Calculated properties

optB88-vdW//rev-vdW-DF2 gives the cleavage of SiH3N(CH3)2* into SiH2N(CH3)2* and H* on the (100) face of Co/Si-terminated CoSi predosed with 0.6 iPr-dad per square nanometre (1.56 nm² cell, iPr-dad: 1,4-diisopropyl-1,4-diazabutadiene) (remark: the same calculation in rev-vdW-DF2 missed its lab check on clean surfaces' barriers; the top lies below the separated reactants or products) an energy of the transition state relative to the gas-phase reactant of -2.01 eV.

binary-encounter-Bethe (BEB) theory on G0W0 levels//ωB97X-D3(BJ) predicts that gaseous GaF3 (name: gallium trifluoride) (remark: not checked against measurements) has a total electron-impact ionization cross section at 500 eV of 4.11 Å² and a total electron-impact ionization cross section at 1000 eV of 2.71 Å².